DFT results

Within HSE03, CaMgZn₂Al in I-4m2 is found to have a lowest zone-center optical phonon frequency (negative if imaginary) of 102.8 1/cm.